Formula, Theory, Remark, Result
interstitial H in amorphous In-W oxide (In:W = 5:1), HSE06 hybrid DFT, a learned potential made the glass; not checked against measurements; in r2SCAN it would probably ionise first at some sites, "standard deviation over sites of the lowest single-hop barrier (charge -1, from H on metal to a hydroxyl) 0.41 eV; standard deviation over sites of the lowest single-hop barrier (charge -1, H moves among the metals) 0.23 eV"
a single Pt adatom on Ir(111) under 1.5% of biaxial tension, r2SCAN+rVV10, the program warned about an electronic state, energy in the hcp hollow less that in the fcc hollow 0.043 eV